Formula  Symmetry  System  Theory  Remark  Result
triclinic VS3  P-1, triclinic  -  HSE06+D3(BJ)  -  computed electronic band gap 1.00 eV
MnCoNiSe3  -  point defect P_Se (next to 2 Mn and 3 Ni) in a sheet, 1 in 18  DFT (PBEsol)  doubtful  density of states within about 0.4 eV of the Fermi energy 0.659 states/eV per atom; spin polarisation of the electronic states near the Fermi level 13.15 %; net μ_spin per cell 5.193 μB; largest on-site spin moment 2.352 μB
Mg2CdZn2S5  I-4m2  (100) surface, 7.8 Å film  DFT (PBEsol)  -  E_vac − E_CBM 3.77 eV
(010) orthorhombic ordered In0.8Ga0.2P0.8Sb0.2 surface  Imm2, orthorhombic  8.4 Å film  TM  -  computed minimum direct energy gap 0.652 eV
Hg4ZnSe2Te3  R3m  (11-20) surface, 4.4 Å film  HSE06 hybrid DFT  -  E_vac − E_CBM 3.58 eV
FrLuS2  P63/mmc  (11-20) surface, 7.9 Å film  HSE12  doubtful: it includes the strain energy of another functional's geometry  surface energy γ 0.44 J m-2
tetragonal Ag8As  I4/mmm, tetragonal  point defect Au_Ag (next to 10 Ag and 2 As), 1 in 24  HSE06 hybrid DFT  -  density of states within about 0.4 eV of the Fermi energy 0.256 states/eV per atom
monoclinic Ru5PdGa6  C2/m, monoclinic  point defect Pb_Ga (next to 6 Ga, 1 Pd and 7 Ru), 1 in 12  DFT (PBEsol)  -  energy of substitution 2.18 eV
cubic CaFe3O4  Pm-3m, cubic  -  PET-OMat-S (machine-learned potential)  doubtful: the cell and its end members may not have kept one structure  ΔE_mix vs. Fm-3m CaO and Fm-3m FeO 52.72 meV per atom
(001) monoclinic AuAsTe surface  C2/m, monoclinic  6.6 Å film  r2SCAN meta-GGA  -  surface energy γ 0.11 J m-2
tetragonal Sc9ZrIn2  P4/mmm, tetragonal  point defect Y_Sc (site 1 of 4), 1 in 18  WC  doubtful: it includes the strain energy of another functional's geometry  energy of substitution 0.29 eV
tetragonal NpS2  P4/nmm, tetragonal  -  r2SCAN meta-GGA  -  density of states within about 0.2 eV of the Fermi energy 0.664 states/eV per atom; spin polarisation of the electronic states near the Fermi level 72.03 %; largest on-site spin moment 3.579 μB
SrAgIn2Sn  I4mm  (100) surface, 4.6 Å film  HSE06 hybrid DFT  -  computed electronic band gap 0.00 eV
triclinic In3N2P  P1, triclinic  neutral point defect N_i, 24-atom cell, from the pure elements  DFT (PBEsol)  doubtful: it includes the strain energy of another functional's geometry  defect formation enthalpy ΔH_f 1.99 eV
monoclinic FeBi2HfO6  P2_1/c, monoclinic  -  DFT (PBEsol)  -  heat of formation -1.80 eV/atom
(001) tetragonal ScNi4As2 surface  P4_2/mnm, tetragonal  9.3 Å film  r2SCAN+SOC  -  density of states within about 0.2 eV of the Fermi energy 0.808 states/eV per atom